Computed values

r2SCAN meta-GGA gives V14N15 (space group P-6m2) an atomic volume of 8.5 Å3/atom.

derived from a search for surface states (r2SCAN) predicts that AsCaMg2P (space group P2/c) has a surface-to-bulk band gap ratio (semilocal DFT) of 100 %.

r2SCANh predicts that Ba31CaN32SiTi7 (space group P1) has a ΔH_f of -1.01 eV atom⁻¹.

HSE06 with spin-orbit coupling where it matters, averaged at 300 K, over all directions gives CdBeS2 (space group Pna21) (carriers: holes) an average hole effective mass (HSE06) of 1.00 m₀.

r2SCANh predicts that Cu11MnO16P3Si (space group P1) has a net magnetic moment μ of 0.00 Bohr magnetons per atom.

r2SCAN meta-GGA predicts that OZn(21-30) has a γ_surf of 1.17 J m-2.

r2SCAN meta-GGA gives TiAl2Ge (space group I-4m2) a ΔH_f of -0.36 eV atom⁻¹.

r2SCAN meta-GGA predicts that GaNZr3 (space group Cmcm) has a net magnetic moment μ of 0.00 Bohr magnetons per atom.